Computed values

r2SCAN + spin-orbit coupling run on BaZnOTe (space group P3m1) finished: valence spin splitting = 0.00 meV, conduction spin splitting = 7 meV, conduction spin splitting coefficient α = 0.40 eV Å
r2SCAN+rVV10 run on Rb2Hg2SnBr8 (space group C2/m, monoclinic) finished: nearest neighbours (Hg–Br) = 2.47 Å, nearest neighbours (Sn–Br) = 2.90 Å, nearest neighbours (Rb–Br) = 3.47 Å
DFT-r2SCAN run on ordered Sr0.5Ca0.5Pd2 (space group F-43m, cubic) finished: reflectance (450 nm) = 45 %, reflectance (550 nm) = 59 %, reflectance (633 nm) = 61 %, reflectance (650 nm) = 60 %
r2SCAN+U run on CuRh2O6 (space group P42/mnm, tetragonal) finished: volume = 10.2 Å³ per atom
DFT-r2SCAN run on Ca4MgAg5 (space group P4/mmm, tetragonal) finished: bulk modulus = 44 GPa
r2SCAN+rVV10 run on Sr4As3 (space group I-43d, cubic) finished: interband ε2 (0.5 eV) = 26, interband ε2 (0.75 eV) = 8.5, interband ε2 (1 eV) = 8.2, interband ε2 (1.25 eV) = 3.4, interband ε2 (1.5 eV) = 0.95, interband ε2 (2 eV) = 0.17
DFT-r2SCAN run on Li3LuS3 (space group R-3, rhombohedral) finished: energy above hull = 29 meV/atom, cohesive energy = 4.37 eV/atom, density = 3.72 g/cm³
DFT-r2SCAN run on Ti3SiC (space group Pnma) finished: colour CIELAB (L*) = 74, colour CIELAB (a*) = -1, colour CIELAB (b*) = 1, colour CIELAB (C*) = 1